First-principles data

We ran r2SCAN+rVV10 on Pb2CeS4 (Pbam, no. 55) and found that its calculated direct band gap is 0.76 eV and its calculated band gap with SOC is 0.61 eV.

We ran HSE06 on In2HfF6 (P-3m1, no. 164) and found that its calculated direct band gap is 2.59 eV, its calculated band gap with SOC is 1.39 eV and its calculated spin-orbit-corrected direct band-gap energy is 2.44 eV.